Simulation summary

PET-MAD-S 1.6+D3(BJ) (machine-learned potential) gives the (10-10) surface of 4H-Ge (space group P63/mmc) (3.5 Å film, hydrogen-capped) a γ (relative to bulk and molecular H$_2$) of 0.442 J/m^2.
LDA gives a (10$\bar{1}$0) slab of wurtzite SiC (5.3 Å slab, dangling bonds saturated with H) (remark: doubtful: it includes the strain energy of another functional's geometry) a γ (relative to bulk and molecular H$_2$) of -0.100 J/m^2.
PET-OMAD-S (machine-learned potential) gives a (110) slab of zincblende SiGe (15.9 Å slab, dangling bonds saturated with H) a γ (relative to bulk and molecular H$_2$) of 0.231 J/m^2.